Relaxed structures from a DFT study of Si on B's site next to a vacancy of B in BAs (F-43m)

They can include metastable forms, forms that only their symmetry keeps from distorting, and reference structures, such as a clean host or a free molecule. Many lattices were held, and may come from another functional. Learned potentials proposed many of the starting structures, and made any amorphous part.

A supercell with the defect (108 As, 106 B and 1 Si atoms, charge -2), relaxed in r2SCAN:
215
Lattice="0 14.3535 0 -14.3535 0 0 0 0 14.3535" pbc="T T T"
B -4.774 0 0.001
B -7.17 2.392 0.003
B -9.559 4.799 0.012
B -0.003 4.78 0.003
B -11.963 7.177 0.003
B -7.175 7.179 0.003
B -2.394 7.176 0.002
B -4.79 9.562 0.009
B -0.004 9.568 0.004
B -11.968 11.928 0.008
B -7.173 11.961 0.003
B -2.392 11.963 0.035
B -9.543 14.349 0.038
B -11.97 2.429 0.08
As -13.197 1.147 1.154
As -8.354 1.197 1.22
As -3.568 1.191 1.191
As -10.759 3.617 1.215
As -5.975 3.589 1.197
As -1.191 3.567 1.191
As -13.161 5.979 1.198
As -8.365 5.988 1.198
As -3.588 5.977 1.196
As -10.766 8.371 1.199
As -5.983 8.37 1.195
As -1.198 8.372 1.198
As -13.164 10.752 1.221
As -8.374 10.766 1.196
As -3.591 10.763 1.191
As -10.785 13.16 1.204
As -5.973 13.159 1.197
As -1.16 13.198 1.16
B -11.963 0.039 2.395
B -14.316 2.385 2.383
B -9.568 2.397 2.401
B -4.775 2.384 2.384
B -11.961 4.796 2.407
B -7.173 4.785 2.392
B -2.384 4.777 2.384
B -9.567 7.178 2.394
B -4.782 7.176 2.391
B -0.002 7.176 2.394
B -11.966 9.558 2.401
B -7.176 9.57 2.392
B -2.393 9.572 2.393
B -9.572 11.966 2.389
B -4.78 11.96 2.393
B -0.035 11.963 2.391
B -2.39 14.321 2.39
B -7.163 14.352 2.403
As -10.761 1.191 3.595
As -5.971 1.194 3.592
As -1.191 1.191 3.568
As -13.165 3.589 3.59
As -8.37 3.59 3.591
As -3.583 3.584 3.583
As -10.766 5.985 3.594
As -5.978 5.98 3.587
As -1.196 5.977 3.587
As -13.161 8.368 3.596
As -8.372 8.374 3.588
As -3.586 8.374 3.586
As -10.769 10.766 3.588
As -5.978 10.767 3.586
As -1.191 10.763 3.591
As -13.162 13.162 3.571
As -8.372 13.158 3.591
As -3.588 13.164 3.588
B -9.56 0.008 4.791
B -0.001 0 4.774
B -11.959 2.395 4.782
B -7.172 2.393 4.783
B -2.384 2.384 4.775
B -14.348 4.79 4.788
B -9.567 4.786 4.785
B -4.78 4.782 4.78
B -11.962 7.176 4.786
B -7.175 7.177 4.783
B -2.391 7.176 4.782
B -9.57 9.57 4.782
B -4.783 9.57 4.783
B -0.009 9.562 4.79
B -11.969 11.968 4.778
B -7.175 11.961 4.783
B -2.394 11.96 4.78
B -4.787 14.346 4.787
As -13.161 1.195 5.973
As -8.366 1.195 5.982
As -3.592 1.194 5.971
As -10.767 3.589 5.977
As -5.979 3.589 5.979
As -1.198 3.589 5.974
As -13.161 5.987 5.98
As -8.372 5.981 5.981
As -3.588 5.98 5.978
As -10.766 8.37 5.977
As -5.98 8.373 5.979
As -1.196 8.371 5.983
As -13.16 10.764 5.976
As -8.372 10.764 5.977
As -3.586 10.767 5.978
As -10.765 13.158 5.976
As -5.978 13.159 5.978
As -1.197 13.159 5.973
B -11.963 0 7.17
B -7.165 0.002 7.165
B -9.567 2.395 7.174
B -4.783 2.393 7.172
B -0.003 2.392 7.17
B -11.961 4.793 7.168
B -7.176 4.785 7.176
B -2.392 4.785 7.173
B -9.569 7.176 7.176
B -4.783 7.177 7.175
B -0.003 7.179 7.175
B -11.965 9.559 7.165
B -7.176 9.569 7.176
B -2.392 9.57 7.176
B -9.568 11.961 7.17
B -4.783 11.961 7.175
B -0.003 11.961 7.173
B -2.403 14.352 7.163
As -8.349 13.158 8.349
As -10.767 1.196 8.366
As -5.982 1.195 8.366
As -1.22 1.197 8.354
As -13.164 3.607 8.356
As -8.374 3.589 8.374
As -3.591 3.59 8.37
As -10.767 5.981 8.373
As -5.981 5.981 8.372
As -1.198 5.988 8.365
As -13.161 8.369 8.369
As -8.371 8.37 8.371
As -3.588 8.374 8.372
As -10.766 10.745 8.354
As -5.978 10.764 8.371
As -1.196 10.766 8.374
As -13.161 13.159 8.368
As -3.591 13.158 8.372
B -9.531 0.005 9.531
B -11.964 2.415 9.546
B -11.966 11.928 9.539
B -0.039 14.348 9.543
B -4.792 0.008 9.559
B -7.174 2.395 9.567
B -2.402 2.397 9.568
B -9.571 4.784 9.571
B -4.785 4.786 9.567
B -0.012 4.799 9.559
B -11.963 7.177 9.57
B -7.176 7.176 9.569
B -2.394 7.178 9.567
B -14.35 9.563 9.564
B -9.568 9.564 9.568
B -4.782 9.57 9.57
B -7.17 11.961 9.568
B -2.389 11.966 9.572
As -13.275 1.298 10.685
As -10.661 13.068 10.661
As -8.367 1.196 10.767
As -3.595 1.191 10.761
As -10.772 3.592 10.771
As -5.978 3.589 10.767
As -1.215 3.617 10.759
As -13.162 5.98 10.766
As -8.373 5.981 10.767
As -3.594 5.985 10.766
As -10.767 8.372 10.767
As -5.977 8.37 10.766
As -1.199 8.371 10.765
As -8.354 10.745 10.766
As -13.167 10.758 10.769
As -3.588 10.766 10.769
As -5.976 13.158 10.765
As -1.205 13.16 10.785
B -7.171 0 11.963
B -2.396 0.039 11.963
B -9.546 2.415 11.964
B -4.782 2.395 11.959
B -0.08 2.429 11.97
B -11.972 4.784 11.971
B -7.168 4.794 11.961
B -2.408 4.796 11.961
B -9.57 7.177 11.963
B -4.787 7.177 11.962
B -0.003 7.176 11.963
B -11.961 9.567 11.962
B -7.165 9.559 11.964
B -2.401 9.558 11.966
B -9.539 11.928 11.966
B -0.008 11.928 11.968
B -4.778 11.969 11.969
Si -12.041 14.267 12.041
As -1.154 1.147 13.197
As -5.974 1.195 13.161
As -13.166 3.579 13.165
As -8.356 3.607 13.164
As -3.59 3.589 13.165
As -10.766 5.981 13.162
As -5.98 5.987 13.161
As -1.199 5.979 13.16
As -13.161 8.373 13.161
As -8.37 8.369 13.161
As -3.596 8.368 13.161
As -10.769 10.758 13.166
As -5.976 10.764 13.16
As -1.221 10.752 13.164
As -8.368 13.159 13.161
As -3.571 13.162 13.162
As -10.685 1.298 13.274
As -13.401 13.087 13.401
B -2.384 2.385 14.317
B -4.789 4.79 14.347
B -9.564 9.563 14.35
